| Compound | Symmetry | System | Theory | Remark | Result |
|---|---|---|---|---|---|
| BaIn2O4 (001) surface | P21/c | top layer O, then BaIn2O2 | DFT-r2SCAN | - | filled surface-state position with respect to the VB maximum 0.17 eV; isotropic surface stress f (tensile positive) 0.5 N/m |
| Ba3SrF8 (112) surface | I4/mmm | top layer F, then 3 F, from the bulk band edges | DFT-HSE06 | - | ionization energy 8.91 eV |
| stannite CuZn2GaSe4 | I-42m | (001) surface, ending in half a plane of Zn over 2 Se, from the bulk band edges | DFT-r2SCAN | - | CBM depth below vacuum 3.93 eV |
| Al6Ge5 | R-3c | N_{Ge}, Wyck. 12c, x/a = 0, y/b = 0, z/c = 0.14 | DD-RSH-CAM | further charges may be stable | (0/+) defect level above the top of the valence band 0.29 eV; (0/+) defect level below the bottom of the conduction band 0.33 eV; (-/0) defect level above the top of the valence band 0.38 eV; (-/0) defect level below the bottom of the conduction band 0.24 eV; (3-/-) defect level above the top of the valence band 0.58 eV; (3-/-) defect level below the bottom of the conduction band 0.03 eV |